a-InGaO (In:Ga = 1:2), O atom (bonded to 1 In and 2 Ga; 3.84 Å from the defect) at an O vacancy holding one H (charge +1; as H on metal; the missing O was bonded to 1 In and 2 Ga; nearest metals Ga at 1.8 Å, Ga at 1.9 Å, In at 2.1 Å, Ga at 3.0 Å and Ga at 3.3 Å) by HSE06 on r2SCAN geometries (remark: such values missed their lab check; a learned potential made the glass) → ¹⁷O C_Q 5.56 MHz
non-crystalline Si2N2O with functional groups at areal densities of 1.7 nm⁻² (NH2), 3.4 nm⁻² (OH) and 3.4 nm⁻² (NH), etch step (*NH)2(*O)SiF + HCl(g) → (*NH)2SiClF + *OH (HCl breaking the Si-O back bond), Si–F = 1.59 Å, Si–O = 1.64 Å and Si–N = 1.69/1.71 Å at the reacting Si before scission of its 1.64 Å bond, 1.18 nm² supercell by HSE06-D3(BJ)//r2SCAN+rVV10 (remark: not checked against measurements; its edge-sharing tetrahedra may be unusually reactive; one patch of a glass that a learned potential made; one site of one small amorphous model; the surface is metastable, as it has a lower form) → relative energy of the product (separated reactants = 0) -0.18 eV
TaB2 (P6/mmm), Hf diffusion by exchange with a vacancy, replacing tantalum, with a tantalum-site vacancy as its partner by DFT (r2SCAN) → hafnium Bader net charge in the minimum-energy state 1.71 e, μ(Hf) in the lowest-energy state 0 μB, defect-induced volume change upon relaxation, lowest-energy state -2.4 Å3, shortest Hf-B distance in the lowest-energy state 2.44 Å, shortest Hf-Ta distance in the lowest-energy state 3.10 Å
Mo(110)/m-HfO2(010)/Mo(110) MIM structure with 5.6 added oxygen atoms per nm², O atom (bonded to 2 Hf at 2.00 to 2.07 Å and 1 Mo at 2.20 Å; 2.8 Å from the defect's centre; 2.0 Å into the monoclinic HfO2(010) from the electrode's outer plane) at Si on Mo's site (0.4 Å into the electrode from the electrode's outer plane) in a stack by r2SCAN ΔSCF (remark: atoms' shifts narrowly missed their lab check; one small model of the interface; includes a wider rearrangement of the stack; the oxide's binding energies are probably too high) → O 1s BE (vs. EF, calibrated to one measured line) 530.10 eV
H(ads) on Ru(10-15) with an existing NH coverage of 8.9 nm⁻², simulation cell of 1.35 nm² in the surface plane by RPBE//rev-vdW-DF2 (remark: the same calculation in rev-vdW-DF2 missed its lab check on clean surfaces) → formation energy E_f with respect to gaseous H2 -0.22 eV, ΔΔE_ads vs. clean surface (positive = weaker binding) 0.30 eV
MoBr4/Mo3Si(110) (Si termination, CH3 precoverage 7.4 nm⁻²), simulation cell of 1.35 nm² in the surface plane by rev-vdW-DF2 (remark: the layer has a lower arrangement that the search missed) → net Bader charge of the adsorbate -0.12 e, work function change upon adsorption, ΔΦ 0.40 eV, highest harmonic vibrational frequency of the adsorbate 305 1/cm
the gas-phase ion-pair formation e⁻ + SeMePh → SePh⁻ + CH3⁺ + e⁻ by PBE0-D3(BJ)//ωB97X-D3(BJ) (remark: not checked against measurements) → thermodynamic energy threshold E_thr at 0 K 10.30 eV
(0001)-oriented cobalt with a clean surface, etch step CF4(g) → CF3 (near the surface, with no covalent bond to it) + F (on 3 Co) (CF4 breaking its C-F bond), lateral cell area of 0.84 nm² by transition-state theory on rev-vdW-DF2//r2SCAN+rVV10 (remark: not checked against measurements) → log10 of the pseudo-first-order rate constant in s⁻¹ per free site, from the gas at 1 Torr and 25 °C -19.6, log10 of the pseudo-first-order rate constant in s⁻¹ per free site, from the gas at 1 Torr and 250 °C -9.6, log10 of the pseudo-first-order rate constant in s⁻¹ per free site, from the gas at 1 Torr and 600 °C -4.0, common logarithm of the elementary-step rate constant in s⁻¹ at 25 °C, referenced to the adsorbed state -11.4
reaction AlCl3* → AlCl2* + Cl* on Al-terminated γ-TiAl(110) precovered with 4.4 N(CH3)2 per nm², simulation cell of 1.37 nm² in the surface plane by rev-vdW-DF2 (remark: this method missed its lab check on clean surfaces' barriers; the surface itself rearranges; the layer rearranges into a higher form than its reference, and a lower one may exist; the saddle has no imaginary mode on a rigid slab) → barrier height from the adsorbed reactant to the transition state 0.33 eV
a-In–Ga–Zn–O with cation ratio In:Ga:Zn = 1:3:2, Zn atom (bonded to 4 O at 1.92 to 2.12 Å), quenched sample no. 6, free of defects by r2SCAN with semicore states (remark: such values missed their lab check; a learned potential made the glass) → C_Q(⁶⁷Zn) 32.5 MHz
CH3OH adsorbed on N(CH3)2-precovered Mo(321) with 3.6 N(CH3)2 per nm², simulation cell of 1.11 nm² in the surface plane by r2SCAN+rVV10//rev-vdW-DF2 (remark: the same calculation in rev-vdW-DF2 missed its lab check on clean surfaces) → adsorption energy, with more negative values meaning stronger binding -0.50 eV, ΔΔE_ads vs. clean surface (positive = weaker binding) 0.69 eV
gaseous Cu(CO)2, name: dicarbonylcopper by binary-encounter-Bethe (BEB) theory on G0W0 levels//ωB97X-D3(BJ) (remark: not checked against measurements) → maximum total electron ionization cross section σ_max 10.1 Å², electron energy at which the ionization cross section peaks 96 eV
InGaZnO4 (P2/m), Rh on Ga's site, Ga and Zn ordered in rows, charge 0, spin 1, about Cs symmetry, nucleus: O with 2 Zn at 1.96 to 1.97 Å, 1 Rh at 2.02 Å and 1 Ga at 2.08 Å, 2.02 Å from the atom with the most spin by hybrid DFT (HSE06) → smallest-magnitude principal value of the ¹⁷O hyperfine tensor -14.1 MHz, intermediate-magnitude principal value of the ¹⁷O hyperfine tensor -30.9 MHz, principal component of A(¹⁷O) with the largest absolute value -44.1 MHz, core spin-polarisation contribution to A_iso(¹⁷O) 12.4 MHz
wurtzite GaN (P63mc), Be on Ga's site next to a vacancy of N, charge +2, Cs symmetry, local vibrational mode: the 4th highest of 5, in a phonon gap by DFT (r2SCAN) → fraction of the mode's kinetic energy on an N atom 1.69 Å from the defect's Be (larger fraction of 2 such atoms) 0.27, proportion of the vibrational mode's kinetic energy carried by an N neighbour 1.69 Å away from the Be of the defect (lesser share of 2 such neighbours) 0.26, fraction of the mode's kinetic energy localized on the defect's Be atom 0.20, fraction of the mode's kinetic energy on one N atom 1.71 Å from the defect Be atom 0.03
OH-terminated β-Ga2O3(010) with 5.8 terminal OH/nm² plus 5.8 bridging OH/nm², reaction O-H* + Sn(OMe)4 → O-Sn(OMe)3* + MeOH (first ligand exchange), 1.37 nm² slab cell by HSE06-D3(BJ)//r2SCAN+rVV10 (remark: not checked against measurements) → reaction energy ΔE, separated reactants → separated products -0.85 eV, E(separated products, best site found) − E(separated reactants) -2.79 eV, product-complex energy relative to the separated reactants (products adsorbed, not yet desorbed) -2.17 eV, desorption energy of the gaseous product 1.32 eV
In vacancy with added H near the amorphous HfO2/amorphous In2O3 interface, 0.8 Å into the a-In2O3 from interface 1 by DFT (r2SCAN) (remark: one site in one model; not checked against measurements) → binding energy of H relative to a free H atom (positive if bound), charge state +1 before and after binding 4.50 eV, binding energy of H relative to a free H atom (positive if bound), charge state -1 before and after binding 4.87 eV, binding energy of H relative to a free H atom (positive if bound), charge state -2 before and after binding 5.14 eV, hydrogen binding energy (positive when bound, relative to the free atom) for a midgap Fermi level in amorphous In2O3 4.80 eV, H binding energy with EF at the conduction band edge of a-In2O3 (free-atom reference, positive = bound) 4.36 eV
the reaction Al(N(CH3)2)3* → Al(N(CH3)2)2* + N(CH3)2* on Al/Ni-terminated NiAl(110) precovered with 8.5 CO per nm², 1.64 nm² cell by r2SCAN+rVV10//rev-vdW-DF2 (remark: the same calculation in rev-vdW-DF2 missed its lab check on clean surfaces' barriers; the surface itself rearranges; it binds differently on the clean surface) → change in apparent activation energy relative to the clean surface, both measured from the gas phase 2.36 eV
wurtzite AlN with Ca on 8.33% of the cation sites and Hf on 8.33% of the cation sites, (0001) film at -1% biaxial strain, one quasi-random Al40Ca4Hf4N48 cell, uniform polarization reversal through the layered hexagonal structure by r2SCAN+rVV10 (remark: this method missed its lab check; real films switch at far lower fields) → intrinsic coercive field from the maximum slope of the switching path, forward 35.7 MV/cm, intrinsic coercive field from max. dE/dP along the path, backward switching 34.3 MV/cm
ZrSiO4 (I41/amd), Cd_{Zr} defect by DD-RSH-CAM (remark: this charge state isn't settled) → minimum Cd–O interatomic distance in charge state +2 2.05 Å, displacement of Cd from the lattice site in charge state +2 0.40 Å, minimum Cd–O interatomic distance in charge state 0 2.16 Å, displacement of Cd from the lattice site in charge state 0 0.25 Å, minimum Cd–O interatomic distance in charge state -1 2.21 Å, displacement of Cd from the lattice site in charge state -1 0.08 Å
antipolar orthorhombic (Pbca) Hf0.5Zr0.5O2 with Ba on 6.25% of the cation sites and compensating vacancies on 3.12% of the O sites, clamped to the polar phase's (111) plane at +2% biaxial strain, in its own lowest orientation, one quasi-random Hf15Zr15Ba2O62 cell by DFT (LDA) (remark: not checked against measurements) → smallest of the three pseudocubic lattice parameters 5.010 Å, length of the middle pseudocubic axis 5.118 Å, longest pseudocubic lattice constant 5.280 Å
single Mo adatom on the Si-terminated C11b MoSi2(101) surface, unreconstructed, termination with the lowest surface energy by RPBE (remark: the same calculation in r2SCAN missed its lab check on pure metals' adatoms; a lower path may exist; this ideal face wouldn't be stable in equilibrium) → migration barrier perpendicular to [010] 1.55 eV
a-InGaO (In:Ga = 1:5), O atom (bonded to 2 In and 2 Ga; 3.92 Å from the defect) at interstitial H (charge -1; as H on metal; nearest metals Ga at 1.6 Å, Ga at 1.9 Å, Ga at 2.6 Å, Ga at 2.9 Å and Ga at 3.0 Å) by DFT (r2SCAN) (remark: such values missed their lab check; a learned potential made the glass; usually not the lowest form at this charge; the sign means little, as η is near 1) → ¹⁷O C_Q -2.65 MHz, EFG asymmetry parameter η 1
RuAl (Pm-3m), Hf diffusion by exchange with a vacancy, replacing aluminum, with an aluminum-site vacancy as its partner by DFT (r2SCAN) (remark: a structure wasn't relaxed in its final electronic state) → Bader atomic charge of hafnium in the transition-state configuration 1.58 e, μ(Hf) at the transition state 0.01 μB, relaxation volume at the saddle point 6.8 Å3, shortest Hf-Ru interatomic distance at the saddle point 2.46 Å
OH-terminated α-cristobalite SiO2(101) with 4.9 OH nm⁻² as single silanols, reaction O-H* + Sn(OMe)4 → O-Sn(OMe)3* + MeOH (first ligand exchange), periodic cell with a 1.63 nm² cross section by transition-state theory on r2SCAN+rVV10 (remark: this method missed its lab check on barriers; the products lie above the transition state) → decadic logarithm of the unimolecular rate constant (s⁻¹) for reaction of the adsorbed complex at 100 °C 8.2, decadic logarithm of the unimolecular rate constant (s⁻¹) for reaction of the adsorbed complex at 200 °C 9.1, decadic logarithm of the unimolecular rate constant (s⁻¹) for reaction of the adsorbed complex at 300 °C 9.6, decadic logarithm of the unimolecular rate constant (s⁻¹) for reaction of the adsorbed complex at 400 °C 10.0
germanium (100)-(2×1) with a single fluorine on each dimer atom, etch step (*Ge)2(*GeF)GeF + F(g) → (*Ge)2GeF2 + *GeF• (F• breaking the Ge-Ge dimer bond), lateral cell area of 1.28 nm² by r2SCAN+rVV10 (remark: this method missed its lab check on barriers; no saddle was found; semilocal DFT tends to lower or remove radicals' barriers) → barrier height measured from the initial state of the reaction path 0.00 eV
free-standing α-PbO2-type (Pbcn) TiO2(110) slab with 4 cation layers, indexing cell 4.5 Å × 5.5 Å × 4.9 Å, H2O uptake of 2 per 35 Å² per side by PBEsol on r2SCAN+rVV10 geometries (remark: not checked against measurements; sensitive to the arrangement of H) → magnitude of the vacuum potential step across the slab 0.01 eV
third intermediate in the aqueous cleavage of the Si-O bond of SiF3-OGa(OH)2(H2O) (a cluster model of a silicate of Ga) by HF2⁻, 3 further explicit waters, etchant at 1 mol/L, associative path; at this point: adduct by B3LYP-D4/C-PCM → Si-O bond distance (bond to the leaving group) 1.826 Å
PtAl2 (Fm-3m), B migration by the interstitial mechanism, at rest B takes a site of Pt and pushes that atom out, under 1 bar each of B2H6 and H2, as if the solution stayed dilute and no compound formed by r2SCAN+rVV10 + harmonic transition-state theory on rescaled r2SCAN geometries and vibrations (remark: not checked against measurements; the lowest interstitial has a host atom off its site, which may take a high barrier to reach; in the undisturbed crystal it would dissolve less, bind to vacancies much more strongly and perhaps move faster; reaching this path from the most stable site may cost more; beyond the dilute limit, so only a formal value) → base-10 logarithm of the permeability in atoms per meter per second at 800 °C 15.5
SiH3N(CH3)2 on the Ni/Si-terminated (111) surface of NiSi at an initial Cl coverage of 6.9 atoms nm⁻², simulation cell of 1.16 nm² in the surface plane by RPBE//rev-vdW-DF2 (remark: the same calculation in rev-vdW-DF2 missed its lab check on clean surfaces) → adsorption energy, with more negative values meaning stronger binding 0.35 eV
hydrogen-free a-SiOC containing 9 at.% carbon (Si42C10O64 cell), reaction Si-C + H2S → Si-SH + H-C of one molecule with one Si-C bond, scission of one typical 1.89 Å bond, first shell of attacked Si: 2 O + 2 C, of departing C: 4 Si, Si–C–Si angles involving this bond 82°, 112° and 120° by rev-vdW-DF2 on r2SCAN+rVV10 geometries (remark: not checked against measurements; the glass is a bond-switching model) → energy of the pre-reaction complex relative to the gas-phase molecule and the bare glass -0.41 eV
clean Al(111) single-crystal surface, ordered monolayer of the carboxylic acid C7H5F9O2 (R-COOH → RCOO* + ½ H2, R = 1H,1H,2H,2H-perfluorohexyl), packing density 3.63 molecules/nm², 1 per supercell by rev-vdW-DF2 (remark: not checked against measurements; a thicker slab binds a little more weakly) → energy change per molecule on reaction of the gas with the uncoated surface (negative if energy is released) -2.22 eV, SAM formation energy per area vs the unfunctionalized surface and gas-phase precursor (favorable when negative) -8.1 eV/nm²
W(110), with half a layer of O in threefold hollows (2×1), C atom (in C2H6N; bonded to 3 H and N; one of 2 alike) of the adsorbed product of the step SiMe3(NMe2) → SiMe3* + NMe2*, coverage 0.88 per nm² by r2SCAN+rVV10 (remark: the product may have lower forms) → C–H bond length 1.09 Å, C–N bond length 1.48 Å, height relative to the topmost heavy atom of the surface before adsorption 1.7 Å